Calculated properties

According to r2SCAN, In5AlP6 [R3] has a volume of 24.7 Å³ per atom.
According to r2SCAN, In2AlGa2As4Bi [C2221] has a volume of 26.8 Å³ per atom.
At the HSE06 level, CuAgSiSSe2 [P21] shows a volume of 21.6 Å³ per atom.
At the optPBE-vdW level, Ta2NbMo9 [Immm] shows a volume of 16.4 Å³ per atom.
According to WC, Zr6AlGa2N3 [C2/m] has a volume of 16.0 Å³ per atom.
At the MACE-MPA-0 (machine-learned potential) level, Zr3FeCo2Ga3 [P-62m] shows a volume of 15.6 Å³ per atom.
According to MACE-MPA-0 (machine-learned potential), AuInSn [F-43m] has a volume of 25.5 Å³ per atom.
According to PET-MAD-S 1.6 (machine-learned potential), Sc5CuSe5S3 [Cm] has a volume of 23.0 Å³ per atom.